Formula; Space group; System; Theory; Pt off-site displacement Δr [Å]
rhombohedral IGZO; R3m; Pt(In) center, modeled as ordered, charge state q = +1; r2SCAN meta-GGA; 0.01